First-principles data

1. ScBr3(ads) → ScBr2(ads) + Br(ads) on Al3Sc(111) with mixed Al/Sc termination: RPBE//rev-vdW-DF2 (remark: this method puts whole depositions too far uphill) reaction energy with each species adsorbed separately 0.65 eV